Calculated properties

amorphous 2:3:1 indium-gallium-zinc oxide, O atom (bonded to 1 In and 2 Ga; 3.30 Å from the defect) at interstitial H (charge -1; as H on metal; nearest metals Ga at 1.5 Å, Ga at 2.4 Å, Ga at 2.8 Å, Ga at 3.1 Å and Ga at 3.3 Å) by DFT (r2SCAN) (remark: such values missed their lab check; a learned potential made the glass; usually not the lowest form at this charge; includes a lasting rearrangement of the glass) -> electric quadrupole coupling constant C_Q of the O-17 nucleus -5.15 MHz, quadrupolar asymmetry 0.89
amorphous ternary oxide containing gallium and zinc in a mole ratio of 5 to 1, O atom (bonded to 3 Ga; 2.70 Å from the defect) at an O vacancy holding one H (charge +1; as H on metal; the missing O was bonded to 2 Ga and 1 Zn; nearest metals Ga at 2.0 Å, Ga at 2.0 Å, Zn at 2.6 Å, Ga at 3.1 Å and Ga at 3.3 Å) by DFT (r2SCAN) (remark: such values missed their lab check; a learned potential made the glass) -> electric quadrupole coupling constant C_Q of the O-17 nucleus 4.78 MHz, quadrupolar asymmetry 0.68